Pt2Bi2Te (P21/m) was studied in r2SCAN+rVV10, where its nearest neighbours (Pt–Te) equals 2.65 Å and its nearest neighbours (Pt–Bi) equals 2.76 Å. C8H12Cl2N6O4 (C2/c, No. 15) was studied in r2SCAN+rVV10, where its nearest neighbours (H–N) equals 1.01 Å, its nearest neighbours (C–O) equals 1.25 Å, its nearest neighbours (C–N) equals 1.33 Å, its nearest neighbours (C–C) equals 1.40 Å and its nearest neighbours (C–Cl) equals 1.74 Å. Rb2NaAcBr6 (rubidium sodium actinium bromide) (P21/c, No. 14) was studied in r2SCAN+rVV10, where its nearest neighbours (Na–Br) equals 2.90 Å, its nearest neighbours (Ac–Br) equals 3.01 Å and its nearest neighbours (Rb–Br) equals 3.41 Å. Within r2SCAN+rVV10, Cs3Ce2SnS6 (cesium cerium tin sulfide) (C2/m, No. 12) is found to have a nearest neighbours (Ce–S) of 2.80 Å, a nearest neighbours (Sn–S) of 2.92 Å and a nearest neighbours (Cs–S) of 3.43 Å. Within r2SCAN, intermetallic ZrNbMoIr (F-43m, No. 216) is found to have a nearest neighbours (Nb–Ir) of 2.81 Å, a nearest neighbours (Nb–Mo) of 2.81 Å and a nearest neighbours (Zr–Mo) of 2.81 Å. C11H8O3 (C2/c, No. 15) was studied in r2SCAN+rVV10, where its nearest neighbours (C–H) equals 1.08 Å and its nearest neighbours (C–O) equals 1.21 Å. C12H15N3S2 (Cc) was studied in r2SCAN+rVV10, where its nearest neighbours (C–H) equals 1.08 Å, its nearest neighbours (C–N) equals 1.31 Å, its nearest neighbours (C–C) equals 1.41 Å and its nearest neighbours (C–S) equals 1.71 Å. Within r2SCAN, YbRh6As4 (ytterbium rhodium arsenide) (P-6m2, No. 187) is found to have a nearest neighbours (Rh–As) of 2.42 Å and a nearest neighbours (Yb–As) of 3.01 Å. intermetallic Zr6CoNi (I4/mmm, No. 139) was studied in r2SCAN, where its nearest neighbours (Zr–Co) equals 2.79 Å, its nearest neighbours (Zr–Ni) equals 2.79 Å and its nearest neighbours (Zr–Zr) equals 3.16 Å. Sr3CrNb2O9 (strontium chromium niobium oxide) (P-3m1, No. 164) was studied in r2SCAN+U, where its nearest neighbours (Cr–O) equals 1.97 Å, its nearest neighbours (Nb–O) equals 1.97 Å and its nearest neighbours (Sr–O) equals 2.78 Å. Within r2SCAN, barium cyanamide (R-3m, No. 166) is found to have a nearest neighbours (C–N) of 1.23 Å and a nearest neighbours (Ba–N) of 2.81 Å. Within r2SCAN, NaVP2S6 (Fdd2, No. 43) is found to have a nearest neighbours (P–S) of 2.02 Å, a nearest neighbours (V–S) of 2.43 Å and a nearest neighbours (Na–S) of 2.92 Å. Within r2SCAN, intermetallic Mg3HfPt12 (P4/mmm, No. 123) is found to have a nearest neighbours (Mg–Pt) of 2.76 Å, a nearest neighbours (Pt–Pt) of 2.78 Å and a nearest neighbours (Hf–Pt) of 2.79 Å. Sr2Pb2HoCu3O8 (P4/mmm, No. 123) was studied in r2SCAN+U, where its nearest neighbours (Cu–O) equals 1.86 Å, its nearest neighbours (Pb–O) equals 2.15 Å, its nearest neighbours (Ho–O) equals 2.38 Å and its nearest neighbours (Sr–O) equals 2.57 Å. intermetallic NbW (Cmmm, No. 65) was studied in r2SCAN, where its nearest neighbours (Nb–Nb) equals 2.78 Å and its nearest neighbours (W–W) equals 2.78 Å. Mg2Ag3Zn2 (C2/m) was studied in r2SCAN, where its nearest neighbours (Zn–Zn) equals 2.56 Å, its nearest neighbours (Ag–Zn) equals 2.63 Å and its nearest neighbours (Mg–Ag) equals 2.81 Å. SrMnPdGe2 (strontium manganese palladium germanide) (I-4m2, No. 119) was studied in r2SCAN, where its nearest neighbours (Mn–Ge) equals 2.56 Å, its nearest neighbours (Pd–Ge) equals 2.56 Å and its nearest neighbours (Sr–Ge) equals 3.28 Å. Na3SmY2S6 (sodium samarium yttrium sulfide) (C2/m, No. 12) was studied in r2SCAN, where its nearest neighbours (Y–S) equals 2.75 Å, its nearest neighbours (Sm–S) equals 2.80 Å and its nearest neighbours (Na–S) equals 2.90 Å. Within r2SCAN+rVV10, KNpCl6 (potassium neptunium chloride) (P-31c, No. 163) is found to have a nearest neighbours (Np–Cl) of 2.52 Å and a nearest neighbours (K–Cl) of 3.13 Å. intermetallic La6IrAg5 (Cmmm, No. 65) was studied in r2SCAN, where its nearest neighbours (La–Ir) equals 3.07 Å and its nearest neighbours (La–Ag) equals 3.16 Å. intermetallic Sr2Ni5Zn5 (Pmmm, No. 47) was studied in r2SCAN, where its nearest neighbours (Ni–Zn) equals 2.46 Å, its nearest neighbours (Zn–Zn) equals 2.55 Å and its nearest neighbours (Sr–Zn) equals 2.94 Å. perovskite PbRuO3 (Pnma, No. 62) was studied in r2SCAN, where its nearest neighbours (Ru–O) equals 2.00 Å and its nearest neighbours (Pb–O) equals 2.51 Å. Within r2SCAN, intermetallic MgCo4Ga3 (R-3m, No. 166) is found to have a nearest neighbours (Co–Ga) of 2.43 Å and a nearest neighbours (Mg–Co) of 2.53 Å. Within r2SCAN+U, K3Cu2VCl9 (potassium copper vanadium chloride) (P-3m1, No. 164) is found to have a nearest neighbours (Cu–Cl) of 2.36 Å, a nearest neighbours (V–Cl) of 2.40 Å and a nearest neighbours (K–Cl) of 3.40 Å.